Computed values

## WMoS<sub>3</sub>Te (R3m, no. 160), V<sub>Te</sub><sup>0</sup>, 54-atom cell
r2SCAN+D3(BJ) results
average outward movement of the atoms coordinating the defect site: -0.054 Å
largest displacement of a host atom: 0.124 Å

## RuNi<sub>4</sub>Al<sub>5</sub> (P4/mmm, no. 123), Pb<sub>Al</sub> (site 3 of 3), 1 in 20
optB88-vdW results
remark: doubtful: it includes the strain energy of another functional's geometry
ΔE<sub>sub</sub>: 2.99 eV

## strontium aluminum niobate (Sr<sub>2</sub>AlNbO<sub>6</sub>) (Fm-3m, no. 225), Pt<sub>Nb</sub>, 1 in 4
r²SCAN results
theoretical largest gap near E<sub>F</sub>: 2.762 eV
theoretical highest occupied to lowest unoccupied eigenvalue gap: 0.000 eV

## aluminum niobate (AlNbO<sub>4</sub>) (P2/c, no. 13)
HSE03 results
theoretical direct band gap: 4.761 eV